Simulation summary

S-modified Mo(100) (10.1 S nm⁻² added to the bare surface), recoil ejection of Mo from the surface, surface-normal outward recoil, Mo with 9 Mo-Mo / 4 Mo-S bonds to the surface, 1.56 Å below the topmost atom, lateral cell 0.79 nm², 0 K
functional: r2SCAN molecular dynamics
remark: not checked against measurements
estimated asymptotic outward kinetic energy of Mo for an initial recoil energy of 11.1 eV: 0.89 eV
estimated asymptotic outward kinetic energy of Mo for an initial recoil energy of 13.15 eV: 3.50 eV